{"formula": "Cu7Ir", "sg": "#123", "case": "neutral Ir vacancy defect (VIr), 32-atom host supercell", "xc": "PBEsol", "mean outward shift of the defect site's first shell of neighbours [Å]": -0.043, "largest shift of a host atom [Å]": 0.046}
{"formula": "N2SnTi4Zn", "sg": "#187", "case": "neutral Zn on the Sn site (ZnSn), 32-atom host supercell", "xc": "LDA", "mean outward shift of the defect site's first shell of neighbours [Å]": -0.010, "largest shift of a host atom [Å]": 0.029}
{"formula": "MgZnO2", "sg": "R3m", "case": "neutral Mg vacancy (site 2 of 2), 32-atom cell", "xc": "PBE", "mean outward shift of the defect site's first shell of neighbours [Å]": 0.240, "largest shift of a host atom [Å]": 0.245}
{"formula": "Ga2AlAsSb2", "sg": "Imm2", "case": "neutral Sb-on-Al antisite, 30-atom cell", "xc": "PBEsol", "mean outward shift of the defect site's first shell of neighbours [Å]": 0.239, "largest shift of a host atom [Å]": 0.365}
{"formula": "Al3Ga2N6Y", "sg": "#8", "case": "neutral Al vacancy defect (VAl) (site 3 of 3), 36-atom host supercell", "xc": "PBE", "mean outward shift of the defect site's first shell of neighbours [Å]": 0.300, "largest shift of a host atom [Å]": 0.404}
{"formula": "WTiC2", "sg": "P-6m2", "case": "neutral Ti-on-W antisite, 32-atom cell", "xc": "r²SCAN", "mean outward shift of the defect site's first shell of neighbours [Å]": 0.019, "largest shift of a host atom [Å]": 0.046}
{"formula": "Co3NiSi8", "sg": "#221", "case": "neutral Ni on the Co site (NiCo), 24-atom host supercell", "xc": "PBE", "mean outward shift of the defect site's first shell of neighbours [Å]": 0.027, "largest shift of a host atom [Å]": 0.027}
{"formula": "AlIr3", "sg": "#221", "case": "neutral Al on the Ir site (AlIr), 32-atom host supercell", "xc": "r²SCAN", "mean outward shift of the defect site's first shell of neighbours [Å]": 0.004, "largest shift of a host atom [Å]": 0.083}
{"formula": "HfN5Zr4", "sg": "#166", "case": "neutral Hf on the Zr site (HfZr) (site 1 of 2), 30-atom host supercell", "xc": "PBE", "mean outward shift of the defect site's first shell of neighbours [Å]": -0.037, "largest shift of a host atom [Å]": 0.039}
{"formula": "InKSn", "sg": "#216", "case": "neutral Sn vacancy defect (VSn), 24-atom host supercell", "xc": "PBE", "mean outward shift of the defect site's first shell of neighbours [Å]": -0.004, "largest shift of a host atom [Å]": 0.602}
{"formula": "Cu2FeSSe2", "sg": "#156", "case": "neutral Se vacancy defect (VSe) (site 2 of 4), 36-atom host supercell", "xc": "PBEsol", "mean outward shift of the defect site's first shell of neighbours [Å]": -0.671, "largest shift of a host atom [Å]": 1.044}
{"formula": "K2NiF4-type CdCl4Rb2", "case": "neutral Cd vacancy defect (VCd), 35-atom host supercell", "xc": "PBEsol", "mean outward shift of the defect site's first shell of neighbours [Å]": 0.037, "largest shift of a host atom [Å]": 0.210}
{"formula": "Cd2SeTe", "sg": "#156", "case": "neutral Te vacancy defect (VTe), 36-atom host supercell", "xc": "PBE", "mean outward shift of the defect site's first shell of neighbours [Å]": -0.340, "largest shift of a host atom [Å]": 0.772}
{"formula": "CrMo3N4", "sg": "#187", "case": "neutral Cr on the Mo site (CrMo) (site 2 of 2), 32-atom host supercell", "xc": "PBE", "remark": "doubtful", "mean outward shift of the defect site's first shell of neighbours [Å]": -0.042, "largest shift of a host atom [Å]": 0.055}
{"formula": "GeN4Si2", "sg": "#11", "case": "neutral N vacancy defect (VN) (site 3 of 4), 28-atom host supercell", "xc": "PBEsol", "mean outward shift of the defect site's first shell of neighbours [Å]": -0.080, "largest shift of a host atom [Å]": 0.235}
{"formula": "FeMnNi6", "sg": "#225", "case": "neutral Fe on the Mn site (FeMn), 32-atom host supercell", "xc": "PBEsol", "mean outward shift of the defect site's first shell of neighbours [Å]": -0.014, "largest shift of a host atom [Å]": 0.014}
{"formula": "TaWN2", "sg": "P-6m2", "case": "neutral Ta vacancy, 36-atom cell", "xc": "PBEsol", "mean outward shift of the defect site's first shell of neighbours [Å]": 0.070, "largest shift of a host atom [Å]": 0.087}
{"formula": "BrCl3Li4", "sg": "#12", "case": "neutral Li vacancy defect (VLi) (next to 1 Br and 5 Cl), in-plane biaxial strain of +3%, (001) orientation (pseudocubic {311}), 32-atom simulation cell", "xc": "PBEsol", "mean outward shift of the defect site's first shell of neighbours [Å]": 0.088, "largest shift of a host atom [Å]": 0.190}
{"formula": "Al3As2P", "sg": "#8", "case": "neutral As vacancy defect (VAs) (site 3 of 4), 36-atom host supercell", "xc": "PBE", "mean outward shift of the defect site's first shell of neighbours [Å]": -0.261, "largest shift of a host atom [Å]": 0.505}
{"formula": "Mg2N4SiSn", "sg": "#82", "case": "neutral Mg vacancy defect (VMg) (site 2 of 2), 32-atom host supercell", "xc": "LDA", "mean outward shift of the defect site's first shell of neighbours [Å]": 0.179, "largest shift of a host atom [Å]": 0.180}
{"formula": "Ge2SiSn", "sg": "#156", "case": "neutral Ge vacancy defect (VGe) (site 2 of 4), 32-atom host supercell", "xc": "PBE", "mean outward shift of the defect site's first shell of neighbours [Å]": -0.252, "largest shift of a host atom [Å]": 0.301}
{"formula": "Ba2O6ScTa", "sg": "#123", "case": "neutral Ba vacancy defect (VBa), 30-atom host supercell", "xc": "PBE", "mean outward shift of the defect site's first shell of neighbours [Å]": 0.066, "largest shift of a host atom [Å]": 0.116}
{"formula": "Al3Ga4N8Sc", "sg": "#6", "case": "neutral Al vacancy defect (VAl) (site 3 of 3), 32-atom host supercell", "xc": "r²SCAN", "mean outward shift of the defect site's first shell of neighbours [Å]": 0.261, "largest shift of a host atom [Å]": 0.302}
{"formula": "S4SeZn5", "sg": "#82", "case": "neutral Zn vacancy defect (VZn) (next to 3 S and 1 Se), 30-atom host supercell", "xc": "PBE", "mean outward shift of the defect site's first shell of neighbours [Å]": -0.056, "largest shift of a host atom [Å]": 0.118}
{"formula": "Na2O4Se", "sg": "#70", "case": "neutral Se vacancy defect (VSe), 28-atom host supercell", "xc": "PBE", "mean outward shift of the defect site's first shell of neighbours [Å]": -0.372, "largest shift of a host atom [Å]": 0.373}
{"formula": "In2AlAs3", "sg": "P3m1", "case": "neutral As vacancy (next to 3 Al and 1 In), 24-atom cell", "xc": "r²SCAN", "mean outward shift of the defect site's first shell of neighbours [Å]": -0.122, "largest shift of a host atom [Å]": 0.859}
{"formula": "AlGaIn2N4", "sg": "#121", "case": "neutral Ga vacancy defect (VGa), 32-atom host supercell", "xc": "PBE", "mean outward shift of the defect site's first shell of neighbours [Å]": 0.431, "largest shift of a host atom [Å]": 0.431}
{"formula": "HfO8Zr3", "sg": "#115", "case": "neutral Hf on the Zr site (HfZr) (site 1 of 2), 48-atom host supercell", "xc": "PBE", "mean outward shift of the defect site's first shell of neighbours [Å]": -0.004, "largest shift of a host atom [Å]": 0.016}
{"formula": "rock-salt PbSe", "sg": "Fm-3m", "case": "neutral Se vacancy, 32-atom cell", "xc": "PBEsol", "mean outward shift of the defect site's first shell of neighbours [Å]": 0.001, "largest shift of a host atom [Å]": 0.001}
{"formula": "SeSn3Te2", "sg": "#164", "case": "neutral Sn vacancy defect (VSn) (next to 6 Te), 24-atom host supercell", "xc": "PBEsol", "mean outward shift of the defect site's first shell of neighbours [Å]": -0.063, "largest shift of a host atom [Å]": 0.198}
{"formula": "α-MoSi2", "sg": "I4/mmm", "case": "neutral Si vacancy, 27-atom cell", "xc": "PBEsol", "mean outward shift of the defect site's first shell of neighbours [Å]": 0.006, "largest shift of a host atom [Å]": 0.099}
{"formula": "CaYPS", "sg": "Pmmm", "case": "neutral Y vacancy, under -1.6% of biaxial strain in the (100) plane (on the ordered crystal's own axes), 32-atom cell", "xc": "PBEsol", "mean outward shift of the defect site's first shell of neighbours [Å]": 0.075, "largest shift of a host atom [Å]": 0.097}